Computed values

[HSE06 on r2SCAN geometries] amorphous InGaZnO4 of low density (4.75 g/cm³), Ga atom (bonded to 4 O; 2.47 Å from the defect) at interstitial H (charge -1; as a hydroxyl; nearest metals Ga at 2.5 Å, Zn at 2.5 Å, Ga at 2.9 Å, Zn at 2.9 Å and Zn at 3.2 Å) (remark: such values missed their lab check; a learned potential made the glass; metals trap two of the electrons, and in HSE06 such forms are almost never as stable as charge +1; includes a lasting rearrangement of the glass): ⁷¹Ga quadrupolar coupling constant C_Q = 19.2 MHz